HSE06 ΔSCF on r²SCAN geometries predicts that an O atom (neighbours Ga at 1.89 Å (which has 4 O), Ga at 1.90 Å (4 O), Ga at 1.97 Å (4 O); 3.83 Å from the defect) at an O vacancy (charge +2; the missing O was bonded to 2 In and 1 Ga; nearest metals In at 2.5 Å, Ga at 3.0 Å, In at 3.0 Å, Zn at 3.1 Å and In at 3.3 Å) in a-InGaZnO4 (low density, 5.53 g/cc) (remark: not checked against measurements; a learned potential made the glass; without the cell's charged background, about 0.2 eV higher per unit of positive charge) has an O 1s core-level binding energy shift relative to the O average in the defect-free film of 0.64 eV.